DFT results

orthorhombic TaNbW$_{12}$ intermetallic [Cmmm] by DFT (r2SCAN) -> crystallographic density D$_{x}$ 18.14 g/cm³, mean nearest-neighbour distance 2.741 Å, lattice parameter a 4.510 Å, unit cell dimension b 31.61 Å, unit cell dimension c 3.184 Å, mean separation ⟨d⟩ between niobium and its 8 closest neighbors 2.787 Å
rhombohedral cobalt carbonate [R$\bar{3}$c] by DFT (r2SCAN) (remark: not the ground state) -> crystallographic density D$_{x}$ 4.271 g/cm³, mean nearest-neighbour distance 1.452 Å, lattice parameter a 4.658 Å, unit cell dimension c 14.77 Å, mean separation ⟨d⟩ between cobalt and its 6 closest neighbors 2.098 Å [experiment: density 4.13 g/cm³ (given as relative density), a = 4.658, c = 14.958 Å (calcite type (cobalticalcite), 299 K, X-ray diffraction)]
tetragonal HfZrSiGeO$_{8}$ [I$\bar{4}$m2] by DFT-PBEsol -> crystallographic density D$_{x}$ 6.147 g/cm³, mean nearest-neighbour distance 1.761 Å, lattice parameter a 6.639 Å, unit cell dimension c 6.110 Å, mean separation ⟨d⟩ between silicon and its 4 closest neighbors 1.640 Å, mean separation ⟨d⟩ between germanium and its 4 closest neighbors 1.740 Å
monoclinic In$_{2}$GaAl$_{2}$PAs$_{4}$ [Cm] by DFT-PBE -> crystallographic density D$_{x}$ 4.513 g/cm³, mean nearest-neighbour distance 2.489 Å, lattice parameter a 13.76 Å, unit cell dimension b 4.142 Å, unit cell dimension c 10.14 Å, β angle of the conventional unit cell 119.4 °
rhombohedral Au$_{3}$SbS$_{3}$ [R3c] by DFT-PBEsol -> crystallographic density D$_{x}$ 9.029 g/cm³, mean nearest-neighbour distance 2.351 Å, lattice parameter a 10.54 Å, unit cell dimension c 9.272 Å, mean separation ⟨d⟩ between antimony and its 3 closest neighbors 2.579 Å
monoclinic HfZrTiMoSi$_{8}$ [P2] by DFT-PBE -> crystallographic density D$_{x}$ 5.854 g/cm³, mean nearest-neighbour distance 2.561 Å, lattice parameter a 6.069 Å, unit cell dimension b 4.903 Å, unit cell dimension c 6.088 Å, β angle of the conventional unit cell 92.10 °
monoclinic Sn$_{2}$SiGe$_{5}$ [Cm] by DFT-PBE -> crystallographic density D$_{x}$ 4.942 g/cm³, mean nearest-neighbour distance 2.510 Å, lattice parameter a 13.99 Å, unit cell dimension b 4.206 Å, unit cell dimension c 7.290 Å, β angle of the conventional unit cell 99.99 °
cubic sodium lithium hydride NaLi$_{3}$H$_{4}$ [Pm$\bar{3}$m] by DFT-PBEsol -> crystallographic density D$_{x}$ 1.030 g/cm³, mean nearest-neighbour distance 2.128 Å, lattice parameter a 4.257 Å, mean separation ⟨d⟩ between sodium and its 6 closest neighbors 2.128 Å, mean separation ⟨d⟩ between lithium and its 6 closest neighbors 2.128 Å
LaYScAlO6 [I-4] by DFT-PBEsol -> crystallographic density D$_{x}$ 5.737 g/cm³, mean nearest-neighbour distance 2.005 Å, mean separation ⟨d⟩ between aluminum and its 6 closest neighbors 1.897 Å, mean separation ⟨d⟩ between scandium and its 6 closest neighbors 2.052 Å
monoclinic Bi$_{4}$Sb$_{3}$AsSe$_{6}$Te$_{6}$ [Pm] by PBE+D3(BJ) -> crystallographic density D$_{x}$ 7.145 g/cm³, mean nearest-neighbour distance 2.939 Å, lattice parameter a 7.242 Å, unit cell dimension b 4.177 Å, unit cell dimension c 19.48 Å, β angle of the conventional unit cell 97.13 °
monoclinic barium strontium zinc sulfide Ba$_{5}$Sr$_{3}$Zn$_{4}$S$_{12}$ [Pm] by DFT-PBE -> crystallographic density D$_{x}$ 4.217 g/cm³, mean nearest-neighbour distance 2.616 Å, lattice parameter a 8.790 Å, unit cell dimension b 4.202 Å, unit cell dimension c 17.01 Å, β angle of the conventional unit cell 90.31 °
tetragonal TiNbCN [I$\bar{4}$m2] by DFT-PBEsol -> crystallographic density D$_{x}$ 6.770 g/cm³, mean nearest-neighbour distance 2.136 Å, lattice parameter a 4.338 Å, unit cell dimension c 8.695 Å, mean separation ⟨d⟩ between nitrogen and its 6 closest neighbors 2.187 Å, mean separation ⟨d⟩ between carbon and its 6 closest neighbors 2.155 Å